SevenNet-l3i5 (machine-learned potential) gives Mo2WTaAs2P2 (Pmm2, No. 25) (2:2 superlattice) a ΔHf of -0.49 eV atom⁻¹.

PET-OMat-S (machine-learned potential) gives In3NPSb (P3m1, No. 156) an incompressibility of 53 GPa.

PBE+D3(BJ) predicts that a sheet of InSe (two layers, turned 180°, Se over Se) has an ionization potential of 5.73 eV.

DFT (PBE) predicts that GaAlNb4C2 (P-6m2, No. 187) (3:3 superlattice) has a cell volume per atom of 14.6 A^3/atom.

DFT (PBEsol) gives ordered GaSb0.5As0.5 (P-4m2, No. 115) (2:2 superlattice) a D_calc of 5.461 g/cm3, a mean nearest-neighbour distance of 2.536 Å, a cell parameter a of 4.173 Å, a length of lattice vector c of 11.74 Å, a mean nearest-neighbour (NN) distance of antimony for a coordination number of 4 of 2.613 Å and a mean nearest-neighbour (NN) distance of arsenic for a coordination number of 4 of 2.492 Å.

MACE-MPA-0+D3(BJ) (machine-learned potential) predicts that Hf2SO (P-6m2, No. 187) has a cell volume per atom of 13.9 A^3/atom.

AM05 predicts that SnCsClIBr (Pmmm, No. 47) (1:1 superlattice) has a ΔHf of -1.35 eV atom⁻¹.

rVV10 predicts that GaPd2LaSb (Pma2, No. 28) (2:2 superlattice) has a calculated band-gap energy of 0.00 eV.

DFT (PBE) predicts that CoNiTe4 (P-3m1) (2 + 2 superlattice) has a DOS within ~0.4 eV of EF of 0.565 states/eV per atom.

DFT (LDA) gives Sn2CSi (P-4m2, No. 115) a cell volume per atom of 20.5 A^3/atom.

HSE06@PBE predicts that 4H-zinc(II) sulfide has a calculated band-gap energy of 3.47 eV. Measurements on it find a band gap of 3.85 eV (4H).

PET-OMAD-S (machine-learned potential) gives ordered Nb0.5Ta0.5Si2 (F222, No. 22) a ΔHf of -0.62 eV atom⁻¹.